Calculated properties

N2(a) → 2 N(a) over Ru(10-11) was studied in RPBE//rev-vdW-DF2 (remark: not checked against measurements), where its ΔE_rxn (species adsorbed separately) equals -1.31 eV.

Within LAK on r2SCAN geometries, GaAs (F-43m) with Si on 6.25% of the As sites (1.4×10²¹ cm⁻³) (periodic array of neutral dopants, at the undoped r2SCAN lattice, no spin-orbit coupling) (remark: not checked against measurements) is found to have an impurity scattering potential for holes (rms matrix element times cell volume) at q = 0.78 Å⁻¹ and 0.29 eV from the valence band edge of 86 eV Å³.

one Re atom on free-standing pristine graphene was studied in HSE06+rVV10 on r2SCAN+rVV10 geometries (remark: the same calculation in r2SCAN+rVV10 missed its lab check; a second code binds it more weakly), where its adsorption energy at the most stable site, relative to the isolated atom (positive = bound) equals 0.01 eV and its relative energy of the permeation transition state (reference: isolated atom) equals 6.28 eV.

O_i in amorphous InGaZnO4 with a low mass density of 4.75 g/cm³ (site whose relaxed q = 0 state is a peroxy group, bonds in Å: first O to Ga 1.90 and 1.95, second O to Zn 2.07 and In 2.33) was studied in DD-PBE0 (remark: a learned potential made the glass; not checked against measurements, and a related check on crystals missed; a single hole may be bound too weakly; one site in one model), where its effective two-electron correlation energy (U_eff) equals -0.25 eV.

Within r2SCAN+rVV10, one He atom on free-standing monolayer h-BN with a six-atom hole (one ring) whose 6 rim atoms each carry one H (at the penetration transition state) is found to have an energy cost of deforming the sheet of 0.16 eV and a net spin magnetic moment μs of 0.00 Bohr magnetons.

Within DFT (r2SCAN), a pair of boron and nitrogen interstitials in Cu (Fm-3m) (108-atom host supercell, solutes separated by 2.87 Å, 2 host atoms adjacent to both, 6 copper atoms around B and 6 around N) is found to have a relaxation volume difference ΔΩ_rel (pair minus sum of isolated defects) of 0.3 Å³, a maximum displacement d_max of the host atoms of 0.28 Å, a B Bader charge of -0.23 e, a shortest B-Cu interatomic distance of 1.90 Å, a N Bader charge of -1.19 e and a shortest N-Cu interatomic distance of 1.89 Å.

Within harmonic transition-state theory on rev-vdW-DF2, the reaction BHOC(CH3)(CHC(CH3)(O))* → BOC(CH3)(CHC(CH3)(O))* + H* on Ir(211) (remark: this method missed its lab check on barriers) is found to have a log10 of the rate constant of the forward reaction in s⁻¹ at 200 °C of 10.0, a log10 of the rate constant of the forward reaction in s⁻¹ at 300 °C of 10.6, a log10 of the rate constant of the forward reaction in s⁻¹ at 400 °C of 11.0 and a log10 of the reverse rate constant in s⁻¹ at 300 °C, per site at unit coverages of 1.3.

Ti-vacancy-assisted migration of Ti-site In in C54 TiSi2 (path: the lowest for long-range travel along one line) was studied in DFT (PBEsol) (remark: not checked against measurements), where its activation energy for migration equals 4.13 eV.